First-principles data

| Crystal | Space group | Case | Method | C–P distance in the lowest-energy configuration found [Å] |
|---|---|---|---|---|
| copper (Cu) | Fm-3m | interstitial-substitutional C-P pair (P on the Cu site), 108-site supercell | r²SCAN | 1.75 |